Computed values

W(NtBu)2(NMe2)2 adsorbed on bare Ir(111), associative (non-dissociative) adsorption at 0.63 nm⁻²; rev-vdW-DF2 (remark: the same calculation in r2SCAN+rVV10 missed its lab check); binding energy to the surface (negative if bound) -3.14 eV
gaseous CoH(CO), name: carbonylhydridocobalt; ωB97X-D3(BJ); Co–H distance 1.591 Å; Co–C distance 1.843 Å; bond angle ∠(C–Co–H) 180 deg
defect-free O site near the amorphous Al₂O₃/bixbyite In₂O₃(001) heterointerface, 5.1 Å into the amorphous Al2O3 from interface 2, total charge +1, reaction: O-H → H on another O, sought towards the channel's middle; DFT (r2SCAN) (remark: one path at one site in one model; the reactants have a lower arrangement; not checked against measurements); E_a (forward) 0.50 eV; energy of reaction (final minus initial state) 0.13 eV
surface-hydroxylated m-HfO₂(1̄11) (2.3 OH_t and 2.3 OH_br per nm²), C atom (in C4H12HfN2; bonded to 3 H and N; one of 4 alike) of the adsorbed product of the step O-H* + O-Hf(NMe2)3* → (O)2Hf(NMe2)2* + HNMe2 (earlier: Hf(NMe2)4 binds at O-H and loses NMe2 as HNMe2), at a coverage of 0.76/nm²; r2SCAN ΔSCF on r2SCAN+rVV10 geometries (remark: not checked against measurements; the product may have lower forms); core-level shift (CLS) of C 1s referenced to the C atom with 3 H and one N as nearest neighbors in an isolated Hf(NMe2)4 molecule -0.53 eV; initial-state term of ΔE_B(C 1s), referenced to C coordinated to 3 H and N in the free Hf(NMe₂)₄ molecule 0.29 eV; C 1s BE shift, final-state part (ref. C bonded to 3 H and N in TDMAH gas) -0.82 eV
Ta2N [P-31m], r2SCAN structure; r2SCAN with spin–orbit coupling + Boltzmann transport with a constant relaxation time (remark: the same calculation in r2SCAN missed its lab check on Hall coefficients for a constant mean free path; so anisotropic that a polycrystal's value can lie far from the mean); ordinary Hall coefficient for B ∥ a and ω_cτ ≪ 1 at 295 K (R_H < 0 for electrons) -0.756 ×10⁻¹⁰ m³/C; weak-field ordinary Hall constant at 295 K for a c-axis field (positive if hole-like) 1.84 ×10⁻¹⁰ m³/C; orientationally averaged weak-field ordinary Hall coefficient at 295 K 0.111 ×10⁻¹⁰ m³/C
otherwise bare Si(001)-(2×1) strained −1.5% in plane, reaction PH2* → PH* + H* (decomposition of an adsorbed fragment; the group's H moves to a surface Si atom that is two bonds from its site, and its P atom bonds to a surface Si atom that is two bonds from its site) at the two atoms of one dimer (Si-PH2 and Si-H), surface supercell of 2.29 nm²; r2SCAN+rVV10 (remark: not checked against measurements; a bare dimer is flat rather than buckled in some state); net energy change on reaction, ΔE -0.40 eV; reaction energy to the product at the most stable site found -0.69 eV
gas-phase dissociative electron attachment e⁻ + SiCl2(OtBu) → SiCl(OtBu) + Cl⁻; B2GP-PLYP-D3(BJ)//ωB97X-D3(BJ) (remark: not checked against measurements); thermodynamic threshold (T = 0 K) -0.77 eV
gas-phase reaction Cu3I3 → 3 CuI; optB88-vdW//PBE0-D3(BJ) (remark: not checked against measurements); Δ_dissH(298 K) 496.8 kJ mol⁻¹